Computed values

We ran r²SCAN on an O atom (bonded to 2 In and 2 Ga; to 1 In and 2 Ga without the defect; 2.77 Å from the defect) at interstitial H (charge -1; as H on metal; nearest metals Ga at 1.7 Å, Zn at 1.8 Å, Zn at 2.1 Å, Zn at 3.3 Å and Ga at 3.7 Å) in a-InGaZnO4 at a low density of 5.53 g/cm³ (remark: not checked against measurements; a learned potential made the glass; usually not the lowest form at this charge; includes a lasting rearrangement of the glass; without the cell's charged background, about 0.2 eV higher per unit of positive charge; with the core hole its sign may differ) and found that its initial-state contribution to the O 1s binding energy shift from the average over O atoms in the defect-free film is 0.19 eV and its defect-induced initial-state shift in the O 1s binding energy of the same atom is -0.37 eV.